Calculated properties

According to r2SCAN+D3(BJ), ordered In0.5Ga0.5Se0.75Te0.25 (space group Cm, no. 8) (+2% biaxial strain in (100), no Poisson relaxation) has a nearest-neighbor distance averaged over all atoms of 2.557 Å, a smallest first-neighbour distance of gallium of 2.473 Å and a distance from gallium to the furthest atom in its first coordination sphere of 2.672 Å.